First-principles data

| compound | space group | system | theory | remark | result |
|---|---|---|---|---|---|
| silicon | Fd3̄m | zinc replacing silicon at the Shockley partial of 30° character, Burgers vector 1/6⟨112⟩, line along ⟨110⟩, glide plane (111), core structure: glide set, with its core atoms paired along the line, one defect per 15.4 Å of line | DFT-r2SCAN | - | Zn nearest-neighbour distance at the dislocation core (q = 0) 2.39 angstrom; net atomic charge of Zn at the dislocation core from Löwdin population analysis, charge state 0 1.23 e; distance of the lowest-energy site from the dislocation core centre, charge state 0 2.0 angstrom; excess Voronoi volume of its most stable site in the clean dislocation core, for charge state 0 8.2 % |
| alpha-germanium | - | Bi_{Ge}-C_{Ge} associate, experimental lattice constants, q = 0, C_3v point group | DFT-r2SCAN | the cell may be too small | average C–Ge bond length (3 bonds of the defect C, 64-site supercell, single k-point) 2.056 angstrom; total spin moment m_spin 1 μB |
| lithium aluminide | Fd3̄m | rearranged defect that started as O on the Al site | DFT-r2SCAN | a host atom left its site as it relaxed; probably only metastable against splitting into two defects | Ω_rel (supercell size: 256 sites) 4.4 Å^3; d_min(defect–Al) 1.76 angstrom; O distance from the center of its starting site 1.60 angstrom |
| amorphous In-Ga oxide (In:Ga = 1:5) | - | H atom (of a hydroxyl; nearest O at 0.971 and 2.19 Å; its O has Ga at 2.19 Å (which has 6 O), In at 2.25 Å (5 O), In at 2.31 Å (6 O)) at interstitial H (charge +1; as a hydroxyl; nearest metals Ga at 2.5 Å, In at 2.6 Å, Ga at 2.6 Å, In at 2.6 Å and Ga at 2.7 Å) | DFT-r2SCAN | such values missed their lab check, which had only other elements; a learned potential made the glass | ²H C_Q 0.279 MHz; η_Q 0.01 |
| monoclinic hafnia | - | Ti_{Hf}-Fᵢ associate, charge -2, spin 1/2, about C1 symmetry, nucleus: Ti with 7 O at 1.97 to 2.39 Å, part of the defect and with the most spin | DD-PBE0 on HSE06 geometries | not checked against measurements | quadrupole coupling constant eQV_zz/h for titanium-47 40.9 MHz |
| α-gallium(III) nitride | - | Zn_{Ga}-Zn_{Ga} associate, charge 0, spin 1, about Cs symmetry, nucleus: Ga with 4 N at 1.93 to 1.94 Å, 1.93 Å from the atom with the most spin | r2SCAN on HSE06 geometries | probably depends on the cell's size | ⁶⁹Ga nuclear quadrupole coupling eQV_zz/h 3.31 MHz; Voronoi spin population of the atom -0.003 electrons |
| elementary step SiHCl₃* → SiHCl₂* + Cl* on Si-terminated MoSi₂(112) (tetragonal phase) at an initial Cl* coverage of 8.1 nm⁻² | - | simulation cell of 1.24 nm² in the surface plane | rev-vdW-DF2 | this method missed its lab check on clean surfaces' barriers; the surface itself rearranges; the layer has a lower arrangement that the search missed; the layer rearranges into a higher form than its reference, and a lower one may exist; may include a further rebuilding of the surface | E_TS − E_IS, with the adsorbed reactant as initial state 2.72 eV |
| reaction Al(iPr-amd)(CH3)2* → Al(CH3)2* + iPr-amd* on Al/Cu-terminated θ-CuAl2(101) | - | iPr-amd: N,N'-diisopropylacetamidinate | RPBE//rev-vdW-DF2 | - | transition-state energy referenced to the vapor-phase reactant 1.18 eV |